compound, space group, method, ΔH_f [eV/atom]
ThPo2Br2, C2/m, PET-MAD-S 1.6 (machine-learned potential), -1.44
Nb₂Ir₂In, "P4/mbm, no. 127", PET-OMat-S (machine-learned potential), -0.38